Computed values

At the DFT (PBEsol) level, Cd₂SSe (space group #115) (ε = +2% along [100], all other strain components zero) shows an energy relative to the unstrained cell of 0.382 meV/atom and a uniaxial stress, positive in tension of 1.655 GPa.
At the DFT (PBEsol) level, Pt₄S₃Se₅ (space group #156) shows a calculated band gap of 0.00 eV.
According to DFT (PBE), Mo₃W₂N₅ (space group #187) (+0.8% [0001] uniaxial strain) has a volume of 10.3 Å³/atom.
According to DFT-LDA, MgSnO2 (space group P4mm) (remark: doubtful: it includes the strain energy of another functional's geometry) has a formation energy of -1.99 eV/atom.